DFT results

With r2SCAN on r2SCAN+rVV10 geometries, we obtain for a surface Zr atom (bonded to 6 O, and to C of the adsorbate; 1.2 Å below the adsorbate-free surface's top heavy atom) beside intact adsorbed MgCp2 on hydroxylated monoclinic ZrO2(-111) surface (4.5 bridging OH/nm²) (coverage 0.75 per nm²) (remark: partly dissociated, with a bond stretched by over 18%; a bond of the surface opens) a Zr Bader charge (ground state) of 2.63 e.